| Crystal | Space group | Method | Result |
|---|---|---|---|
| lithium manganese fluoride LiMn₂F₇ | C2/c, No. 15 | r2SCAN+U shifted to the HSE06 gap | refractive index n (λ → ∞) 1.62; electronic dielectric constant 2.64; optical constant n at 589 nm 1.67; long-wavelength Δn 0.119; Δn(589 nm) 0.137; Abbe's number 16 |
| B1 Mn1 O3 | R3̄, No. 148 | r2SCAN+U shifted to the HSE06 gap | refractive index n (λ → ∞) 2.54; electronic dielectric constant 6.46; optical constant n at 589 nm 2.80; long-wavelength Δn 0.110; Δn(589 nm) 0.738; direct optical absorption onset E_onset at 1 μm⁻¹ 1.80 eV |
| C₁₂H₁₈N₂Zn | P1̄, No. 2 | r2SCAN+rVV10 shifted to the HSE06 gap | refractive index n (λ → ∞) 1.75; electronic dielectric constant 3.06; optical constant n at 589 nm 1.81; long-wavelength Δn 0.248; Δn(589 nm) 0.308; Abbe's number 16 |
| scandium gallium oxide Sc₃GaO₆ | R3̄, No. 148 | r2SCAN shifted to the HSE06 gap | refractive index n (λ → ∞) 1.96; electronic dielectric constant 3.82; optical constant n at 589 nm 1.99; long-wavelength Δn 0.006; Δn(589 nm) 0.005; Abbe's number 44 |
| Am2 C1 Cl2 N2 | C2/m, No. 12 | r2SCAN shifted to the HSE06 gap | refractive index n (λ → ∞) 2.23; electronic dielectric constant 4.97; optical constant n at 589 nm 2.64; long-wavelength Δn 0.240; Δn(589 nm) 0.275; direct optical absorption onset E_onset at 1 μm⁻¹ 2.25 eV |
| strontium manganese palladium oxide Sr₂MnPdO₆ | R3̄, No. 148 | r2SCAN+U shifted to the HSE06 gap | refractive index n (λ → ∞) 3.66; electronic dielectric constant 13.4; optical constant n at 589 nm 3.13; long-wavelength Δn 0.076; Δn(589 nm) 0.103; direct optical absorption onset E_onset at 1 μm⁻¹ 1.08 eV |
| calcium cadmium manganese fluoride CaCdMnF₆ | P4₂nm, No. 102 | r2SCAN+U shifted to the HSE06 gap | refractive index n (λ → ∞) 1.48; electronic dielectric constant 2.19; optical constant n at 589 nm 1.49; long-wavelength Δn 0.025; Δn(589 nm) 0.025; Abbe's number 68 |
| barium strontium rhodium oxide Ba₂SrRhO₆ | Fm3̄m, No. 225 | r2SCAN shifted to the HSE06 gap | refractive index n (λ → ∞) 2.56; electronic dielectric constant 6.56; optical constant n at 589 nm 3.05; direct optical absorption onset E_onset at 1 μm⁻¹ 1.76 eV; calculated onset energy in excess of the band gap Eg 0.54 eV; direct optical absorption onset E_onset at 10 μm⁻¹ 1.86 eV |
| CsNbS3 | P21/m | r2SCAN+rVV10 shifted to the HSE06 gap | refractive index n (λ → ∞) 2.53; electronic dielectric constant 6.39; optical constant n at 589 nm 3.04; long-wavelength Δn 0.571; Δn(589 nm) 1.394; direct optical absorption onset E_onset at 1 μm⁻¹ 1.55 eV |
| C₃H₈N₄O₂ | P2₁/c, No. 14 | r2SCAN+rVV10 shifted to the HSE06 gap | refractive index n (λ → ∞) 1.70; electronic dielectric constant 2.89; optical constant n at 589 nm 1.74; long-wavelength Δn 0.376; Δn(589 nm) 0.429; Abbe's number 24 |
| rubidium silver barium bromide RbAgBaBr₄ | P2₁/m, No. 11 | r2SCAN+rVV10 shifted to the HSE06 gap | refractive index n (λ → ∞) 1.81; electronic dielectric constant 3.29; optical constant n at 589 nm 1.85; long-wavelength Δn 0.048; Δn(589 nm) 0.052; Abbe's number 30 |
| strontium silver gallium fluoride SrAg₂GaF₈ | P2/m, No. 10 | r2SCAN shifted to the HSE06 gap | refractive index n (λ → ∞) 2.22; electronic dielectric constant 4.93; optical constant n at 589 nm 1.42; long-wavelength Δn 1.525; Δn(589 nm) 0.824; direct optical absorption onset E_onset at 1 μm⁻¹ 0.88 eV |
| Cl1 Cu1 S2 | P2₁/c, No. 14 | r2SCAN+rVV10 shifted to the HSE06 gap | refractive index n (λ → ∞) 2.67; electronic dielectric constant 7.14; optical constant n at 589 nm 3.65; long-wavelength Δn 0.760; Δn(589 nm) 2.019; direct optical absorption onset E_onset at 1 μm⁻¹ 1.90 eV |
| Sb1 Sc1 Se3 | P2₁/m, No. 11 | r2SCAN+rVV10 shifted to the HSE06 gap | refractive index n (λ → ∞) 3.16; electronic dielectric constant 9.96; optical constant n at 589 nm 3.72; long-wavelength Δn 0.345; Δn(589 nm) 0.593; direct optical absorption onset E_onset at 1 μm⁻¹ 1.73 eV |
| Na2FeCl4 | Pbam | r2SCAN+U shifted to the HSE06 gap | refractive index n (λ → ∞) 1.71; electronic dielectric constant 2.94; optical constant n at 589 nm 1.74; long-wavelength Δn 0.017; Δn(589 nm) 0.020; Abbe's number 37 |
| dysprosium holmium yttrium nitride DyHo₂YN₄ | P2/m, No. 10 | r2SCAN shifted to the HSE06 gap | refractive index n (λ → ∞) 3.02; electronic dielectric constant 9.15; optical constant n at 589 nm 2.95; long-wavelength Δn 0.002; Δn(589 nm) 0.003; direct optical absorption onset E_onset at 1 μm⁻¹ 1.28 eV |
| rubidium protactinium uranium arsenide Rb₃Pa₂UAs₆ | C2/m, No. 12 | r2SCAN+rVV10 shifted to the HSE06 gap | refractive index n (λ → ∞) 3.11; electronic dielectric constant 9.66; optical constant n at 589 nm 3.65; long-wavelength Δn 0.759; Δn(589 nm) 1.034; direct optical absorption onset E_onset at 1 μm⁻¹ 1.53 eV |
| Gd1 Ge1 O1 P1 | R3̄m, No. 166 | r2SCAN+rVV10 shifted to the HSE06 gap | refractive index n (λ → ∞) 3.30; electronic dielectric constant 10.9; optical constant n at 589 nm 3.69; long-wavelength Δn 0.060; Δn(589 nm) 0.593; direct optical absorption onset E_onset at 1 μm⁻¹ 1.46 eV |
| Cs3IrF6 | C2/m | r2SCAN shifted to the HSE06 gap | refractive index n (λ → ∞) 1.56; electronic dielectric constant 2.43; optical constant n at 589 nm 1.57; long-wavelength Δn 0.004; Δn(589 nm) 0.004; Abbe's number 71 |
| Ag3 As1 S4 | P4̄3n, No. 218 | r2SCAN shifted to the HSE06 gap | refractive index n (λ → ∞) 2.65; electronic dielectric constant 7.04; optical constant n at 589 nm 2.98; direct optical absorption onset E_onset at 1 μm⁻¹ 2.16 eV; calculated onset energy in excess of the band gap Eg 0.77 eV; direct optical absorption onset E_onset at 10 μm⁻¹ 2.55 eV |
| Fe1 O5 S1 | C2/c, No. 15 | r2SCAN+U shifted to the HSE06 gap | refractive index n (λ → ∞) 2.34; electronic dielectric constant 5.49; optical constant n at 589 nm 2.92; long-wavelength Δn 0.918; Δn(589 nm) 1.645; direct optical absorption onset E_onset at 1 μm⁻¹ 1.90 eV |
| Bi2 Ca2 O2 S3 | C2/m, No. 12 | r2SCAN shifted to the HSE06 gap | refractive index n (λ → ∞) 2.73; electronic dielectric constant 7.45; optical constant n at 589 nm 3.05; long-wavelength Δn 0.636; Δn(589 nm) 0.924; direct optical absorption onset E_onset at 1 μm⁻¹ 2.41 eV |
| RbKCoCl4 | P21/m | r2SCAN+U+rVV10 shifted to the HSE06 gap | refractive index n (λ → ∞) 1.63; electronic dielectric constant 2.65; optical constant n at 589 nm 1.65; long-wavelength Δn 0.012; Δn(589 nm) 0.012; Abbe's number 42 |
| rubidium strontium uranium bromide RbSrUBr₆ | P3̄1c, No. 163 | r2SCAN+U shifted to the HSE06 gap | refractive index n (λ → ∞) 1.69; electronic dielectric constant 2.86; optical constant n at 589 nm 1.73; long-wavelength Δn 0.019; Δn(589 nm) 0.021; Abbe's number 22 |
| terbium protactinium molybdenum oxide TbPaMoO₆ | P4₂nm, No. 102 | r2SCAN shifted to the HSE06 gap | refractive index n (λ → ∞) 2.24; electronic dielectric constant 5.02; optical constant n at 589 nm 2.40; long-wavelength Δn 0.163; Δn(589 nm) 0.027; direct optical absorption onset E_onset at 1 μm⁻¹ 1.83 eV |
| C₇H₉NO | Pc, No. 7 | r2SCAN+rVV10 shifted to the HSE06 gap | refractive index n (λ → ∞) 1.76; electronic dielectric constant 3.11; optical constant n at 589 nm 1.81; long-wavelength Δn 0.263; Δn(589 nm) 0.301; Abbe's number 23 |
| K3In3OsO8 | R-3m | r2SCAN shifted to the HSE06 gap | refractive index n (λ → ∞) 1.97; electronic dielectric constant 3.87; optical constant n at 589 nm 1.92; long-wavelength Δn 0.218; Δn(589 nm) 0.398; direct optical absorption onset E_onset at 1 μm⁻¹ 1.86 eV |
| sodium strontium uranium oxide Na₃Sr₂UO₆ | C2/m, No. 12 | r2SCAN+U shifted to the HSE06 gap | refractive index n (λ → ∞) 1.79; electronic dielectric constant 3.22; optical constant n at 589 nm 1.82; long-wavelength Δn 0.063; Δn(589 nm) 0.067; Abbe's number 37 |
| Ruddlesden–Popper SrNd₂Al₂O₇ | - | r2SCAN shifted to the HSE06 gap | refractive index n (λ → ∞) 1.94; electronic dielectric constant 3.78; optical constant n at 589 nm 1.97; long-wavelength Δn 0.031; Δn(589 nm) 0.032; Abbe's number 50 |
| CsCdAuSe2 | Cmme | r2SCAN+rVV10 shifted to the HSE06 gap | refractive index n (λ → ∞) 2.36; electronic dielectric constant 5.58; optical constant n at 589 nm 2.51; long-wavelength Δn 0.063; Δn(589 nm) 0.052; Abbe's number 12 |
| thallium rhodium tin sulfide Tl₂Rh₂SnS₆ | P3̄1m, No. 162 | r2SCAN shifted to the HSE06 gap | refractive index n (λ → ∞) 3.08; electronic dielectric constant 9.47; optical constant n at 589 nm 3.82; long-wavelength Δn 0.132; Δn(589 nm) 0.043; direct optical absorption onset E_onset at 1 μm⁻¹ 1.99 eV |
| gold fluoride Au₃F₈ | P2₁/c, No. 14 | r2SCAN+rVV10 shifted to the HSE06 gap | refractive index n (λ → ∞) 1.88; electronic dielectric constant 3.54; optical constant n at 589 nm 1.95; long-wavelength Δn 0.336; Δn(589 nm) 0.391; Abbe's number 14 |